the neutral complex [Ru(C6H4O2)(OH)(H2O)3] in water (octahedral, doublet, ligand bound by 2 phenolic O; ligand, in any protonation state: catecholate) was studied in ωB97M-V/SMD//B3LYP-D4 with no outer waters, where its lowest Wiberg bond order from Ru to the ligand's phenolic O equals 0.47, its highest Wiberg bond order from Ru to the ligand's phenolic O equals 0.61, its WBO(Ru–OH) equals 0.67, its lowest Ru–O(H2O) WBI equals 0.24 and its highest WBI among the Ru–H2O bonds equals 0.26.